Simulation summary

crystal; space group; theory; remark; magnetic moment per atom [μB per atom]
Fe2Co5Ni5; P4/mmm; r2SCAN meta-GGA; -; 1.54
orthorhombic AlRh5Mn6; Cmmm; r2SCAN meta-GGA; -; 0.00
Ba2InO3F; P4/nmm; HSE06 hybrid DFT; -; 0.00
orthorhombic AuTm; Cmcm; r2SCAN meta-GGA; 4f moments left out; 0.00
rhombohedral CrIn3O6; R-3; r²SCAN+U+rVV10; the magnetic order is undecided; 0.00
orthorhombic FeLa2N3; Immm; r²SCAN+rVV10; -; 0.00
monoclinic V8In7NiO32; C2/m; r2SCAN meta-GGA; the magnetic order is undecided; 0.06
tetragonal InMg2AgTe4; I-42m; r²SCAN+rVV10; -; 0.00